Calculated properties

- ZnCd3O4 (P-43m): SevenNet-0 (machine-learned potential) elastic Debye temperature θ_D 261.9 K
- YScTa2O8 (P1): MACE-MPA-0 (machine-learned potential) elastic Debye temperature θ_D 399.9 K
- Sc3In2N5 (C2/m): DFT (PBEsol) elastic Debye temperature θ_D 644.2 K
- zinc-blende SiGe (F-43m): WC elastic Debye temperature θ_D 456.7 K
- NbW2Mo3 (Cmm2): DFT (PBE) elastic Debye temperature θ_D 397.3 K
- Mg4CdS5 (R3m): DFT (PBE) elastic Debye temperature θ_D 317.4 K
- CsSnI2Br perovskite (P4/mmm): DFT (PBEsol) elastic Debye temperature θ_D 130.7 K
- Cd4Te3S (P-43m): PET-OMat-S (machine-learned potential) elastic Debye temperature θ_D 162.3 K
- Ba2Ti2S5O (I4/mmm): MACE-MPA-0 (machine-learned potential) elastic Debye temperature θ_D 378.7 K
- Na4BrCl3 (Pm-3m): DFT (PBEsol) elastic Debye temperature θ_D 279.8 K
- In2GaAs2Sb (Cm): PET-OMat-S+D3(BJ) (machine-learned potential) elastic Debye temperature θ_D 233.8 K
- In2AlGaN4 (Pm): GFN1-xTB (tight binding) elastic Debye temperature θ_D 353.8 K
- Co4Pt3Cu5 (Pmm2): PET-OMat-S (machine-learned potential) elastic Debye temperature θ_D 307.2 K
- HfZrGeSiO8 (I-4): DFT (PBEsol) elastic Debye temperature θ_D 584.0 K
- MgCd2In2SiO8 (Cm): SevenNet-0 (machine-learned potential) elastic Debye temperature θ_D 364.9 K
- CuAu-ordered Ga2SbAs (P-4m2): DFT (PBEsol) elastic Debye temperature θ_D 282.0 K
- PdAuPb8 (C222): PET-MAD-S 1.6 (machine-learned potential) elastic Debye temperature θ_D 103.3 K
- PdNiSi2 (Pmn21): DFT (PBEsol) elastic Debye temperature θ_D 449.1 K
- ScTaO4 (C2/m): SevenNet-0 (machine-learned potential) elastic Debye temperature θ_D 408.6 K
- Ag2InGaTe4 (I-4): PET-OMat-S (machine-learned potential) elastic Debye temperature θ_D 164.6 K
- Si3Ge2Sn (P3m1): DFT (PBEsol) elastic Debye temperature θ_D 391.8 K
- CsAg3Cl4 (Pm-3m): MACE-MPA-0 (machine-learned potential) elastic Debye temperature θ_D 140.1 K
- YNbPd (I4mm): DFT (PBEsol) elastic Debye temperature θ_D 261.4 K
- WTiIr2O8 (Immm): DFT (PBEsol) elastic Debye temperature θ_D 439.3 K
- Al2Cl5F (I4/mmm): SevenNet-l3i5 (machine-learned potential) elastic Debye temperature θ_D 445.1 K
- Ti5VC6 (C2/m): DFT (PBEsol) elastic Debye temperature θ_D 961.1 K
- Ge4Te3S (R3m): DFT (PBE) elastic Debye temperature θ_D 218.1 K
- Ti3SnO8 (C222): DFT (PBE) elastic Debye temperature θ_D 482.4 K
- Co3NiSi2 (P21/m): DFT-LDA elastic Debye temperature θ_D 582.2 K
- AlGaSb2 (P-4m2): PBE+D3(BJ) elastic Debye temperature θ_D 267.0 K
- Zr4CN3 (Pm-3m): DFT (PBEsol) elastic Debye temperature θ_D 691.4 K
- Zn2HfGeO6 (R3): MACE-MPA-0 (machine-learned potential) elastic Debye temperature θ_D 513.0 K